{"formula": "MoOF* → MoF* + O* on Mo(110) precovered with 8.9 C/nm²", "case": "1.12 nm² cell", "xc": "r2SCAN+rVV10//rev-vdW-DF2", "remark": "the same calculation in rev-vdW-DF2 missed its lab check on clean surfaces' barriers; the layer has a lower arrangement that the search missed; the surface itself rearranges; the layer rearranges into a higher form than its reference, and a lower one may exist; may include a further rebuilding of the surface", "energy of the transition state less that on the clean surface, both relative to the gas [eV]": -1.29}